Computed values

formula; case; functional; remark; change in specific resistance relative to the clean grain boundary [fΩ m²]; resistance-area product [fΩ m²]; mean electron reflectance [%]; areal Landauer conductance [×10¹⁵ S/m²]
Ru at the Σ5 (310)[001] symmetric tilt grain boundary in bcc Mo; substituting for Mo, 3.19 solute atoms per nm²; r2SCAN + Landauer transport; "this method missed its lab check on pure metals' clean boundaries; may not be converged"; 0.091; 0.759; 48.2; 0.6353